{"formula": "S2 Se1", "sg": "P1, No. 1", "xc": "TM", "computed maximum gap around the Fermi energy [eV]": 1.677, "computed energy gap between occupied and unoccupied states [eV]": 1.677}
{"formula": "Al2 B5 N7", "sg": "Cm, No. 8", "case": "neutral B vacancy (V_B) (site 1 of 3), 42-atom supercell, referenced to the pure elements", "xc": "LDA", "remark": "doubtful: it includes the strain energy of another functional's geometry", "ΔEf [eV]": 8.04}
{"formula": "Ag2 C1 O3", "sg": "P-6, No. 174", "case": "B on the C site (B_C) (site 1 of 3), site fraction 1/6", "xc": "mBEEF", "remark": "doubtful: it includes the strain energy of another functional's geometry", "substitution energy [eV]": -2.08}
{"formula": "Ni2 O7 Y2", "sg": "Fd-3m, No. 227", "xc": "r²SCAN", "a [angstrom]": 9.807}
{"formula": "Au1 Ba2 P1", "sg": "Fm-3m, No. 225", "xc": "HSE", "heat of formation [eV per atom]": -0.95}
{"formula": "I4 Li1 Mn1 Na1", "sg": "I-4, No. 82", "xc": "GGA-PBEsol", "Debye temperature from elastic wave velocities [K]": 70.50}
{"formula": "ordered AlAs0.5P0.3Sb0.2", "sg": "Pm, No. 6", "xc": "r²SCAN-L", "remark": "doubtful: it includes the strain energy of another functional's geometry", "heat of formation [eV per atom]": -0.22}
{"formula": "Fe3 Ni2 Pt1(110)", "sg": "P4/mmm, No. 123", "case": "film thickness 3.6 Å", "xc": "r²SCAN", "total magnetic moment per atom [μB/atom]": 1.93}
{"formula": "TiNi4", "sg": "I4/m", "case": "(110) surface, 11.9 Å film", "xc": "MS1", "remark": "doubtful: it includes the strain energy of another functional's geometry", "E_surf [J/m²]": 2.66}
{"formula": "Mn1 Rh5", "sg": "P4/mmm, No. 123", "xc": "GGA-PBEsol", "DOS near EF (about ±0.4 eV) [states/eV per atom]": 1.154, "maximum site-projected spin moment [μB]": 2.621}
{"formula": "LiNbO3-type MgTiO3", "sg": "R3c, No. 161", "case": "Cu on the Mg site (Cu_Mg), site fraction 1/8", "xc": "HSE", "computed energy gap between occupied and unoccupied states [eV]": 3.403, "total spin moment ms of the cell [μB]": 1, "maximum site-projected spin moment [μB]": 0.759}
{"formula": "PdNi4Cu3", "sg": "P2/c", "case": "Pt substituting for Pd, 1 in 4", "xc": "r²SCAN+rVV10", "remark": "doubtful: the average over energy may be far from the value at the Fermi level itself, and can even change the other way", "spin polarization near the Fermi level [%]": -61.93}
{"formula": "Bi1 Ca2 Mn1 O6(010)", "sg": "C2/m, No. 12", "case": "film thickness 5.6 Å", "xc": "GGA-PBEsol", "remark": "not the ground state", "valence band maximum below the vacuum level [eV]": 4.67}
{"formula": "Au3 O4", "sg": "P2_1/c, No. 14", "case": "Ag on the Au site (Ag_Au) (site 2 of 2), site fraction 1/12", "xc": "r²SCAN", "substitution energy [eV]": -0.74}
{"formula": "Co1 Cu1 Ti2(110)", "sg": "P4mm, No. 99", "case": "film thickness 4.3 Å", "xc": "r²SCAN+rVV10", "work function φ [eV]": 4.26}
{"formula": "ordered Cd0.25Hg0.5Zn0.25S", "sg": "R3m, No. 160", "case": "neutral S vacancy (V_S) (next to 1 Hg and 3 Zn), 32-atom supercell, referenced to the pure elements", "xc": "PBEsol+D3(BJ)", "remark": "doubtful: it includes the strain energy of another functional's geometry", "ΔEf [eV]": 3.27}
{"formula": "ordered Ga0.2Al0.8As0.4Sb0.6(010)", "sg": "Cm, No. 8", "case": "film thickness 6.3 Å", "xc": "HSE", "valence band maximum below the vacuum level [eV]": 5.43}
{"formula": "NiAs-type NbS(11-20)", "case": "film thickness 9.8 Å", "xc": "GGA-PBEsol", "DOS near EF (about ±0.2 eV) [states/eV per atom]": 0.752}
{"formula": "delafossite CuFeO2", "sg": "R-3m, No. 166", "case": "Zn on the Cu site (Zn_Cu), 25% Zn doping", "xc": "r²SCAN", "remark": "doubtful: two programs disagree under PBEsol", "DOS near EF (about ±0.4 eV) [states/eV per atom]": 0.374, "spin polarization near the Fermi level [%]": -99.01}
{"formula": "Nb1 Pd8(100)", "sg": "I4/mmm, No. 139", "case": "film thickness 12.4 Å", "xc": "r²SCAN", "mean distance to the closest neighbouring atom [angstrom]": 2.701, "film thickness (nucleus to nucleus) [angstrom]": 10.97, "shortest interatomic distance [angstrom]": 2.677}
{"formula": "Mn1 O4 Se1", "sg": "Pnma, No. 62", "case": "N on the O site (N_O) (2-fold site), 3.12% N doping", "xc": "LDA", "remark": "not the ground state; doubtful", "computed maximum gap around the Fermi energy [eV]": 0.398}
{"formula": "Sn2Te2Se", "case": "sheet", "xc": "HSE", "work function φ [eV]": 4.91}
{"formula": "Li2RaGeTe4", "sg": "I-42m", "xc": "LAK", "me* [m₀]": 0.35}
{"formula": "Cd1 O3 Sb1", "sg": "R3, No. 146", "xc": "GW (G0W0 from PBEsol)", "computed bandgap energy [eV]": 2.13}